Calculated properties

According to r2SCAN+rVV10, Mg-site Gd in cubic Mg$_3$CdTe$_4$ (magnesium cadmium telluride) [P-43m, no. 215] (ordered phase of the alloy) has a distance from the Gd atom to its nearest neighbour, Te (charge +1) of 2.97 Å, a displacement of the Gd atom from the lattice site (charge +1) of 0.02 Å, a distance from the Gd atom to its nearest neighbour, Te (charge -1) of 3.00 Å and a displacement of the Gd atom from the lattice site (charge -1) of 0.35 Å.